## Cd2Zn5S6Te (R3m), neutral V_Zn (site 2 of 5), 42-atom supercell
PBE0 results
remark: doubtful: the moment doesn't fit the electron count, so bands are partly filled on this k-mesh
calculated widest gap in the density of states around E_F: 1.109 eV
calculated HOMO-LUMO gap: 0.000 eV
M_tot per cell: 1 μ_B
maximum spin magnetic moment on a single atom: 0.320 μ_B

## lithium cuprate (C2/m), Se_O, sublattice concentration 1/12
HSE results
remark: doubtful
calculated widest gap in the density of states around E_F: 1.975 eV

## AgIn4AlSe8 (P-42m)
r²SCAN+D4 results
calculated widest gap in the density of states around E_F: 0.828 eV
calculated HOMO-LUMO gap: 0.828 eV

## RbLi2YCl6 (R-3), neutral Li interstitial, 40-atom cell
HSE results
calculated widest gap in the density of states around E_F: 6.293 eV
M_tot per cell: 1 μ_B
maximum spin magnetic moment on a single atom: 0.045 μ_B

## ordered Ga0.25Al0.75Sb (I-42m), In_Al (site 1 of 3), sublattice concentration 1/12
HISS+SOC results
calculated widest gap in the density of states around E_F: 1.392 eV
calculated HOMO-LUMO gap: 1.392 eV

## Cs5CuAs2 (R-3m), K_Cs (14-fold site), sublattice concentration 1/20
DD-RSH-CAM results
calculated widest gap in the density of states around E_F: 1.544 eV
calculated HOMO-LUMO gap: 1.544 eV

## Ag2GeSeTe2 (Cm), Pb_Ge, sublattice concentration 1/6
r²SCAN0 results
calculated widest gap in the density of states around E_F: 1.258 eV
calculated HOMO-LUMO gap: 1.258 eV

## NaBC (P6_3/mmc), Si_B, sublattice concentration 1/18
r²SCAN results
remark: doubtful
calculated widest gap in the density of states around E_F: 1.028 eV

## Zr2TiGeO8 (Cmm2), neutral Ge_Zr (site 1 of 2), 24-atom supercell
HSE results
calculated widest gap in the density of states around E_F: 3.760 eV
calculated HOMO-LUMO gap: 3.760 eV

## Cd5ZnS3Se3 (R3), neutral V_Cd (site 1 of 3), 24-atom supercell
HSE results
remark: doubtful: the moment doesn't fit the electron count, so bands are partly filled on this k-mesh
calculated widest gap in the density of states around E_F: 1.356 eV
calculated HOMO-LUMO gap: 0.000 eV
M_tot per cell: 1 μ_B
maximum spin magnetic moment on a single atom: 0.245 μ_B

## In4Se3S (Pmm2)
HSEsol results
calculated widest gap in the density of states around E_F: 1.156 eV
calculated HOMO-LUMO gap: 1.156 eV

## In5GaP6 (P2), As_P (next to 1 Ga and 3 In), sublattice concentration 1/12
DFT-LDA results
calculated widest gap in the density of states around E_F: 0.400 eV
calculated HOMO-LUMO gap: 0.400 eV